Calculated properties

r2SCAN meta-GGA run on InGaZnO4 (amorphous), O atom (bonded to 1 In, 1 Ga and 1 Zn; 3.82 Å from the defect) at an O vacancy holding one H (charge -1; as H on metal; the missing O was bonded to 3 In and 1 Zn; nearest metals In at 2.1 Å, In at 2.1 Å, In at 2.4 Å, Zn at 2.4 Å and Zn at 3.0 Å) (remark: such values missed their lab check; a learned potential made the glass; it may ionize in a larger cell; metals trap two of the electrons, and in HSE06 such forms are almost never as stable as charge +1) finished: ¹⁷O quadrupole coupling constant (C_Q) = -3.58 MHz, electric field gradient asymmetry parameter = 0.10
LAK on r2SCAN geometries run on amorphous multicomponent oxide with In, Ga and Zn cations in a mole ratio of 3:2:1, O atom (bonded to 2 In and 1 Ga at 1.80 to 2.09 Å), melt-quench model no. 8, without defects (remark: such values missed their lab check; a learned potential made the glass) finished: ¹⁷O quadrupole coupling constant (C_Q) = 3.85 MHz
r2SCAN meta-GGA run on amorphous In-Ga-Zn oxide (In:Ga:Zn = 1:3:2), O atom (neighbours Ga at 1.85 Å (which has 4 O), Zn at 1.93 Å (4 O), In at 2.12 Å (4 O); 2.63 Å from the defect) at an O vacancy (charge +2; the missing O was bonded to 2 Ga; nearest metals Ga at 1.6 Å, Ga at 2.7 Å, Zn at 2.8 Å, Ga at 3.1 Å and In at 3.5 Å) (remark: such values missed their lab check; a learned potential made the glass; includes a lasting rearrangement of the glass) finished: ¹⁷O quadrupole coupling constant (C_Q) = 6.05 MHz, electric field gradient asymmetry parameter = 0.12
r2SCAN meta-GGA run on amorphous Ga-Zn oxide (Ga:Zn = 5:1), O atom (bonded to 2 Ga and 2 Zn; 3.41 Å from the defect) at interstitial H (charge -1; as a hydroxyl; nearest metals Ga at 2.4 Å, Ga at 2.6 Å, Zn at 2.6 Å, Ga at 2.7 Å and Zn at 2.9 Å) (remark: such values missed their lab check; a learned potential made the glass; metals trap two of the electrons; includes a lasting rearrangement of the glass) finished: ¹⁷O quadrupole coupling constant (C_Q) = -1.06 MHz, electric field gradient asymmetry parameter = 0.85
HSE06 on r2SCAN geometries run on amorphous In-Zn oxide (In:Zn = 1:2), O atom (bonded to 1 In and 3 Zn; 3.65 Å from the defect) at an O vacancy (charge 0; the missing O was bonded to 5 Zn; nearest metals Zn at 1.7 Å, Zn at 1.8 Å, Zn at 2.0 Å, Zn at 2.1 Å and Zn at 2.5 Å) (remark: such values missed their lab check; a learned potential made the glass; it may ionize in a larger cell) finished: ¹⁷O quadrupole coupling constant (C_Q) = -1.18 MHz
LAK on r2SCAN geometries run on amorphous In-Ga oxide (In:Ga = 1:2), O atom (bonded to 1 In and 2 Ga; 2.47 Å from the defect) at an O vacancy (charge 0; the missing O was bonded to 2 In and 2 Ga; nearest metals Ga at 1.5 Å, In at 1.8 Å, In at 2.2 Å, Ga at 2.5 Å and Ga at 3.7 Å) (remark: such values missed their lab check; a learned potential made the glass) finished: ¹⁷O quadrupole coupling constant (C_Q) = 4.59 MHz
r2SCAN meta-GGA run on amorphous oxide of In and Zn in the atomic ratio 2:1, O atom (bonded to 2 In and 1 Zn; to 2 In and 2 Zn without the defect; 3.45 Å from the defect) at interstitial H (charge -1; as a hydroxyl; nearest metals Zn at 2.3 Å, In at 2.5 Å, In at 2.7 Å, In at 2.8 Å and In at 2.9 Å) (remark: such values missed their lab check; a learned potential made the glass; it may ionize in a larger cell; metals trap two of the electrons, and in HSE06 such forms are almost never as stable as charge +1) finished: ¹⁷O quadrupole coupling constant (C_Q) = 5.08 MHz, electric field gradient asymmetry parameter = 0.44
LAK on r2SCAN geometries run on amorphous oxide of In and Zn in the atomic ratio 1:5, O atom (bonded to 4 Zn; 3.96 Å from the defect) at interstitial H (charge +1; as a hydroxyl; nearest metals Zn at 2.2 Å, Zn at 2.3 Å, Zn at 2.4 Å, Zn at 2.5 Å and Zn at 2.6 Å) (remark: such values missed their lab check; a learned potential made the glass) finished: ¹⁷O quadrupole coupling constant (C_Q) = -1.35 MHz
LAK on r2SCAN geometries run on amorphous In-Ga-Zn oxide (In:Ga:Zn = 1:4:1), O atom (bonded to 1 Ga and 2 Zn; to 2 Ga and 2 Zn without the defect; 3.06 Å from the defect) at an O vacancy (charge +2; the missing O was bonded to 1 In, 2 Ga and 1 Zn; nearest metals In at 2.4 Å, Ga at 2.5 Å, Zn at 2.7 Å, Ga at 2.8 Å and Zn at 3.2 Å) (remark: such values missed their lab check; a learned potential made the glass; includes a lasting rearrangement of the glass) finished: ¹⁷O quadrupole coupling constant (C_Q) = 3.37 MHz
r2SCAN meta-GGA run on In2O3 (amorphous), O atom (bonded to 4 In; 3.31 Å from the defect) at an O vacancy with one H 2.1 Å away (charge -1; as H on metal; the missing O was bonded to 3 In; the metals nearest to the vacant site are In at 1.6 Å, In at 1.8 Å, In at 2.1 Å, In at 3.6 Å and In at 3.8 Å) (remark: such values missed their lab check; a learned potential made the glass; it may ionize in a larger cell; metals trap two of the electrons, and in HSE06 such forms are almost never as stable as charge +1) finished: ¹⁷O quadrupole coupling constant (C_Q) = -1.84 MHz, electric field gradient asymmetry parameter = 0.86
r2SCAN meta-GGA run on Ga2O3 (amorphous), O atom (bonded to 2 Ga; 3.69 Å from the defect) at an O vacancy (charge 0; the missing O was bonded to 3 Ga; nearest metals Ga at 2.1 Å, Ga at 2.1 Å, Ga at 2.3 Å, Ga at 3.0 Å and Ga at 3.2 Å) (remark: such values missed their lab check; a learned potential made the glass) finished: ¹⁷O quadrupole coupling constant (C_Q) = 5.59 MHz, electric field gradient asymmetry parameter = 0.10
r2SCAN meta-GGA run on amorphous multicomponent oxide with In, Ga and Zn cations in a mole ratio of 2:3:1, O atom (bonded to 2 In and 1 Ga; to 3 In without the defect; 3.53 Å from the defect) at interstitial H (charge -1; as a hydroxyl; nearest metals Zn at 2.2 Å, In at 2.4 Å, In at 2.6 Å, In at 2.8 Å and Ga at 3.3 Å) (remark: such values missed their lab check; a learned potential made the glass; metals trap two of the electrons, and in HSE06 such forms are almost never as stable as charge +1) finished: ¹⁷O quadrupole coupling constant (C_Q) = 4.62 MHz, electric field gradient asymmetry parameter = 0.66
HSE06 on r2SCAN geometries run on amorphous multicomponent oxide with In, Ga and Zn cations in a mole ratio of 2:1:1, O atom (bonded to 3 In and 1 Zn; 2.68 Å from the defect) at an O vacancy (charge 0; the missing O was bonded to 3 In and 1 Zn; nearest metals Zn at 1.5 Å, In at 2.1 Å, In at 2.1 Å, In at 2.6 Å and In at 3.5 Å) (remark: such values missed their lab check; a learned potential made the glass; it may ionize in a larger cell) finished: ¹⁷O quadrupole coupling constant (C_Q) = 1.76 MHz
r2SCAN meta-GGA run on amorphous oxide of Ga and Zn in the atomic ratio 1:2, O atom (bonded to 1 Ga and 3 Zn; 3.51 Å from the defect) at an O vacancy (charge +2; the missing O was bonded to 1 Ga and 3 Zn; nearest metals Zn at 2.3 Å, Zn at 2.8 Å, Zn at 3.3 Å, Zn at 3.3 Å and Zn at 3.6 Å) (remark: such values missed their lab check; a learned potential made the glass; includes a lasting rearrangement of the glass) finished: ¹⁷O quadrupole coupling constant (C_Q) = 2.92 MHz, electric field gradient asymmetry parameter = 0.43
LAK on r2SCAN geometries run on amorphous Ga-Zn oxide (Ga:Zn = 1:1), O atom (bonded to 1 Ga and 3 Zn at 1.87 to 2.03 Å), defect-free, quenched sample 5 (remark: such values missed their lab check; a learned potential made the glass) finished: ¹⁷O quadrupole coupling constant (C_Q) = -1.11 MHz
r2SCAN with semicore states run on amorphous oxide of Ga and Zn in the atomic ratio 2:1, O atom (bonded to 3 Ga at 1.84 to 1.86 Å), melt-quench model no. 3, without defects (remark: such values missed their lab check; a learned potential made the glass) finished: ¹⁷O quadrupole coupling constant (C_Q) = 5.65 MHz
LAK on r2SCAN geometries run on amorphous oxide of In and Zn in the atomic ratio 1:3, O atom (bonded to 4 Zn at 1.93 to 2.00 Å), melt-quench model no. 7, without defects (remark: such values missed their lab check; a learned potential made the glass) finished: ¹⁷O quadrupole coupling constant (C_Q) = -1.53 MHz
LAK on r2SCAN geometries run on amorphous oxide of In and Ga in the atomic ratio 2:1, O atom (bonded to 2 In and 1 Ga at 1.83 to 2.18 Å), melt-quench model no. 6, without defects (remark: such values missed their lab check; a learned potential made the glass) finished: ¹⁷O quadrupole coupling constant (C_Q) = 4.82 MHz
LAK on r2SCAN geometries run on amorphous multicomponent oxide with In, Ga and Zn cations in a mole ratio of 2:1:2, O atom (bonded to 2 In and 1 Ga; 3.93 Å from the defect) at interstitial H (charge +1; as a hydroxyl; nearest metals In at 2.6 Å, Zn at 2.7 Å, In at 2.7 Å, Ga at 2.7 Å and In at 3.0 Å) (remark: such values missed their lab check; a learned potential made the glass) finished: ¹⁷O quadrupole coupling constant (C_Q) = 5.09 MHz
LAK on r2SCAN geometries run on amorphous oxide of In and Ga in the atomic ratio 3:1, O atom (bonded to 3 In and 1 Ga at 1.98 to 2.26 Å), melt-quench model no. 6, without defects (remark: such values missed their lab check; a learned potential made the glass) finished: ¹⁷O quadrupole coupling constant (C_Q) = -2.37 MHz
r2SCAN with semicore states run on amorphous oxide of In and Ga in the atomic ratio 1:5, O atom (bonded to 3 Ga at 1.82 to 1.90 Å) (the lower in coupling of 2 such), melt-quench model no. 4, without defects (remark: such values missed their lab check; a learned potential made the glass) finished: ¹⁷O quadrupole coupling constant (C_Q) = 3.91 MHz
r2SCAN meta-GGA run on amorphous oxide of Ga and Zn in the atomic ratio 1:5, O atom (bonded to 2 Ga and 1 Zn; 3.64 Å from the defect) at interstitial H (charge -1; as H on metal; nearest metals Zn at 1.6 Å, Zn at 1.7 Å, Ga at 3.3 Å, Zn at 3.4 Å and Zn at 3.5 Å) (remark: such values missed their lab check; a learned potential made the glass; usually not the lowest form at this charge; includes a lasting rearrangement of the glass; the sign means little, as η is near 1) finished: ¹⁷O quadrupole coupling constant (C_Q) = -5.29 MHz, electric field gradient asymmetry parameter = 0.90
HSE06 on r2SCAN geometries run on amorphous multicomponent oxide with In, Ga and Zn cations in a mole ratio of 3:1:1, O atom (bonded to 1 In and 2 Ga; 2.60 Å from the defect) at interstitial H (charge -1; as a hydroxyl; nearest metals Ga at 2.6 Å, Ga at 2.7 Å, In at 2.7 Å, In at 2.8 Å and In at 3.2 Å) (remark: such values missed their lab check; a learned potential made the glass; metals trap two of the electrons, and in HSE06 such forms are almost never as stable as charge +1) finished: ¹⁷O quadrupole coupling constant (C_Q) = 4.02 MHz
r2SCAN with semicore states run on amorphous In-Ga-Zn oxide (In:Ga:Zn = 5:1:3), O atom (bonded to 2 In, 1 Ga and 1 Zn at 1.88 to 2.57 Å), defect-free, quenched sample 5 (remark: such values missed their lab check; a learned potential made the glass) finished: ¹⁷O quadrupole coupling constant (C_Q) = 3.78 MHz
r2SCAN meta-GGA run on amorphous oxide of In and Ga in the atomic ratio 1:1, O atom (neighbours Ga at 1.92 Å (which has 5 O), Ga at 2.05 Å (4 O), In at 2.19 Å (6 O), In at 2.21 Å (4 O); 2.43 Å from the defect) at an O vacancy holding one H (charge +1; as H on metal; the missing O was bonded to 1 In and 2 Ga; nearest metals Ga at 1.6 Å, In at 2.1 Å, Ga at 2.1 Å, In at 3.5 Å and Ga at 3.7 Å) (remark: such values missed their lab check; a learned potential made the glass) finished: ¹⁷O quadrupole coupling constant (C_Q) = 1.04 MHz, electric field gradient asymmetry parameter = 0.44
HSE06 on r2SCAN geometries run on amorphous In-Ga-Zn oxide (In:Ga:Zn = 1:1:2), O atom (bonded to 1 In, 1 Ga and 2 Zn; 3.06 Å from the defect) at interstitial H (charge -1; as a hydroxyl; nearest metals Ga at 2.3 Å, Zn at 2.4 Å, In at 3.0 Å, Ga at 3.1 Å and In at 3.1 Å) (remark: such values missed their lab check; a learned potential made the glass; it may ionize in a larger cell; metals trap two of the electrons, and in HSE06 such forms are almost never as stable as charge +1) finished: ¹⁷O quadrupole coupling constant (C_Q) = -3.22 MHz
r2SCAN with semicore states run on amorphous multicomponent oxide with In, Ga and Zn cations in a mole ratio of 4:1:1, O atom (bonded to 3 In and 1 Zn at 2.08 to 2.27 Å), melt-quench model no. 5, without defects (remark: such values missed their lab check; a learned potential made the glass) finished: ¹⁷O quadrupole coupling constant (C_Q) = -2.17 MHz
r2SCAN meta-GGA run on amorphous multicomponent oxide with In, Ga and Zn cations in a mole ratio of 1:2:1, O atom (bonded to 2 Ga and 1 Zn; 3.51 Å from the defect) at interstitial H (charge +1; as a hydroxyl; nearest metals Ga at 2.4 Å, Zn at 2.6 Å, Ga at 2.7 Å, Ga at 3.3 Å and In at 3.4 Å) (remark: such values missed their lab check; a learned potential made the glass) finished: ¹⁷O quadrupole coupling constant (C_Q) = 4.58 MHz, electric field gradient asymmetry parameter = 0.54
r2SCAN meta-GGA run on amorphous oxide of In and Zn in the atomic ratio 5:1, O atom (bonded to 2 In and 2 Zn; 2.89 Å from the defect) at an O vacancy holding one H (charge +1; as H on metal; the missing O was bonded to 3 In; nearest metals In at 2.0 Å, In at 2.3 Å, In at 2.3 Å, Zn at 3.0 Å and In at 3.4 Å) (remark: such values missed their lab check; a learned potential made the glass) finished: ¹⁷O quadrupole coupling constant (C_Q) = -1.99 MHz, electric field gradient asymmetry parameter = 0.54
HSE06 on r2SCAN geometries run on amorphous multicomponent oxide with In, Ga and Zn cations in a mole ratio of 2:1:3, O atom (of a hydroxyl; neighbours Ga at 2.02 Å (which has 6 O), Zn at 2.08 Å (4 O); H at 0.987 Å; 0.99 Å from the defect) at interstitial H (charge +1; as a hydroxyl; nearest metals Zn at 2.3 Å, Ga at 2.5 Å, Ga at 2.6 Å, In at 2.6 Å and In at 2.9 Å) (remark: such values missed their lab check; a learned potential made the glass) finished: ¹⁷O quadrupole coupling constant (C_Q) = -4.90 MHz, electric field gradient asymmetry parameter = 0.50